compound	space group	method	result
X1-Tm2SiO5	-	r2SCAN meta-GGA	lattice thermal conductivity in its best direction at 300 K by the Boltzmann equation in r2SCAN 4.49 W/(m K)
Ca2Zr3O8	C2/m	r2SCAN meta-GGA	lattice thermal conductivity in its best direction at 300 K by the Boltzmann equation in r2SCAN 7.36 W/(m K)
ZnBeTe2	P-4m2	r2SCAN meta-GGA	lattice thermal conductivity in its best direction at 300 K by the Boltzmann equation in r2SCAN 21.27 W/(m K)
CaCd(CO3)2	R-3, No. 148	r2SCAN meta-GGA	lattice thermal conductivity in its best direction at 300 K by the Boltzmann equation in r2SCAN 3.39 W/(m K)
CaSc2S4	Pnma	r2SCAN meta-GGA	lattice thermal conductivity in its best direction at 300 K by the Boltzmann equation in r2SCAN 5.36 W/(m K); rise in the lattice thermal conductivity in r2SCAN at 300 K with one isotope of each element 0.94 %
Zn2SiSe4	I-42m, No. 121	r2SCAN+rVV10	lattice thermal conductivity in its best direction at 300 K by the Boltzmann equation in r2SCAN 10.01 W/(m K)
GaAl3N4	Pm	r2SCAN meta-GGA	lattice thermal conductivity in its best direction at 300 K by the Boltzmann equation in r2SCAN 174.80 W/(m K)
Hg2SnSe4 (mercury tin selenide)	I-4, No. 82	r2SCAN+rVV10	lattice thermal conductivity in its best direction at 300 K by the Boltzmann equation in r2SCAN 1.08 W/(m K)
Cu2ZnSnS4 (copper zinc tin sulfide)	Pmn21, No. 31	r2SCAN meta-GGA	lattice thermal conductivity in its best direction at 300 K by the Boltzmann equation in r2SCAN 9.47 W/(m K)
SrNb2O6 (strontium niobium oxide)	P21/c, No. 14	r2SCAN meta-GGA	lattice thermal conductivity in its best direction at 300 K by the Boltzmann equation in r2SCAN 4.99 W/(m K)
BiGeTe3	P-31m, No. 162	r2SCAN+rVV10	lattice thermal conductivity in its best direction at 300 K by the Boltzmann equation in r2SCAN 2.53 W/(m K)
Al2AsP	R3m, No. 160	r2SCAN meta-GGA	lattice thermal conductivity in its best direction at 300 K by the Boltzmann equation in r2SCAN 69.30 W/(m K)